Simulation summary

At the r2SCAN+rVV10 level, the reaction O-H* + Hf(NMe2)4 → O-Hf(NMe2)3* + HNMe2 (Hf(NMe2)4 = tetrakis(dimethylamido)hafnium) at a full inhibitor layer of (dimethylamino)dimethyl(3,3,3-trifluoropropyl)silane (bound by SiMe2(C2H4CF3)(NMe2) + H* → SiC5H10F3* + C2H7N; 1.7 per nm²) on amorphous HfO2 with 6.7 OH per nm² (1.19 nm² cell) (remark: a surface atom is drawn up, over an unknown barrier; one patch of a glass that a learned potential made) shows a Bader atomic charge of the O atom taking part in the reaction, at the transition state of -1.34 e, a Bader atomic charge of the H atom taking part in the reaction, at the transition state of 0.56 e, a Bader atomic charge of the Hf atom taking part in the reaction, at the transition state of 2.48 e and a Bader atomic charge of the N atom taking part in the reaction, at the transition state of -1.25 e.

At the r2SCAN+rVV10 level, the reaction O-H* + MoO2Cl2 → O-MoO2Cl* + HCl at a full inhibitor layer of octylphosphonic acid (bound by OctPO3H2 + OH* → PC8H18O3* + H2O; 4.1 per nm²), less one molecule per cell, on amorphous SiO2 with 4.1 OH per nm² (1.45 nm² cell) (remark: one patch of a glass that a learned potential made; the reference layer relaxed to a lower form; the slab has a lower form) shows a Bader atomic charge of the O atom taking part in the reaction, at the transition state of -1.45 e, a Bader atomic charge of the H atom taking part in the reaction, at the transition state of 0.53 e, a Bader atomic charge of the Mo atom taking part in the reaction, at the transition state of 2.63 e and a Bader atomic charge of the Cl atom taking part in the reaction, at the transition state of -0.58 e.

At the r2SCAN+rVV10 level, the reaction O-H* + ZnEt2 → O-ZnEt* + C2H6 (ZnEt2 = diethylzinc) at a full inhibitor layer of (dimethylamino)trimethylsilane (bound by SiMe3(NMe2) + H* → SiC3H9* + C2H7N; 2.7 per nm²) on amorphous Al₂O₃ film surface with an areal OH density of 7.2/nm² (1.11 nm² of surface per supercell) (remark: one patch of a glass that a learned potential made; the slab has a lower form) shows a Bader atomic charge of the O atom taking part in the reaction, at the transition state of -1.58 e, a Bader atomic charge of the H atom taking part in the reaction, at the transition state of 0.47 e, a Bader atomic charge of the Zn atom taking part in the reaction, at the transition state of 0.98 e and a Bader atomic charge of the C atom taking part in the reaction, at the transition state of -0.40 e.